{"formula": "TiZr₃S₈", "sg": "R3̄m", "xc": "r2SCAN+rVV10", "V/N [Å^3/atom]": 23}
{"formula": "Pb₅Se₂Te₃", "sg": "I4/mmm", "xc": "DFT-r2SCAN", "cell parameter a [Å]": 4.533, "length of lattice vector c [Å]": 31.92, "mass per unit volume [g/cc]": 7.982, "⟨d_NN⟩ [Å]": 3.120, "separation of the closest pair of atoms [Å]": 3.039}
{"formula": "In₆Pd", "sg": "P4/mmm", "xc": "r2SCAN+D3(BJ)-ATM+SOC", "electronic DOS in a window of about ±0.4 eV centered on the Fermi energy [states/eV per atom]": 0.430}
{"formula": "SnHf₂S₃Se₃", "sg": "P3m1", "case": "In atom occupying a Sn lattice site (In(Sn)), 1 of 4 replaced", "xc": "DFT (LDA)", "remark": "doubtful", "total spin moment per cell [Bohr magnetons]": 0.187, "largest local magnetic moment (spin contribution) [Bohr magnetons]": 0.019}
{"formula": "CdCaI₄", "sg": "C2/m", "case": "2D form, 1-layer", "xc": "HSE06+D3", "calculated bandgap [eV]": 3.5}
{"formula": "Ga₂MoTa₃C₂", "sg": "P3m1", "case": "Pb atom occupying a Ga lattice site (Pb(Ga)) (next to 6 Ga and 6 Ta), 1 of 8 replaced", "xc": "r2SCAN+SOC", "electronic DOS in a window of about ±0.4 eV centered on the Fermi energy [states/eV per atom]": 0.411}
{"formula": "CaKClBr₂", "sg": "Cmcm", "case": "(110)-oriented surface, 12.1 Å slab", "xc": "DFT-PBEsol", "electron affinity χ [eV]": 2.3}
{"formula": "Fe₄VTi₃Ta₄", "sg": "P2/m", "xc": "PET-OMat-S (machine-learned potential)", "G_Hill [GPa]": 76.48, "E_Hill [GPa]": 201.2, "Γ-point frequency of the computational cell's topmost phonon branch [cm⁻¹]": 391.0, "mixing enthalpy with respect to Imma TaVFe and Imma TaTiFe [meV atom⁻¹]": 3.644, "polycrystalline Poisson's ratio ν (Hill average)": 0.315, "polycrystalline longitudinal sound velocity [km/s]": 5.129}
{"formula": "Ni2Ge3O8", "sg": "C2/m", "case": "(100) surface, 9.4 Å film", "xc": "DFT-HSE06", "⟨d_NN⟩ [Å]": 1.869, "film thickness measured between the outermost atomic centers [Å]": 7.903, "separation of the closest pair of atoms [Å]": 1.839}
{"formula": "GaInAuCa", "sg": "C2/m", "case": "(100)-oriented surface, 15.6 Å slab", "xc": "DFT-PBEsol", "⟨d_NN⟩ [Å]": 2.785, "film thickness measured between the outermost atomic centers [Å]": 13.80, "separation of the closest pair of atoms [Å]": 2.628}
{"formula": "HgCdTe₂", "case": "film with its surfaces parallel to the (001) planes, approximately 12 Å thick, indexed in the unit cell of the ordered structure", "xc": "DFT-HSE06", "electron affinity χ [eV]": 3.6}
{"formula": "ilmenite-type CuVO3", "sg": "R-3", "case": "Ta substituting for Cu, 1 in 8", "xc": "r2SCAN+D3(BJ)-ATM", "total spin moment per cell [Bohr magnetons]": 4, "largest local magnetic moment (spin contribution) [Bohr magnetons]": 0.820}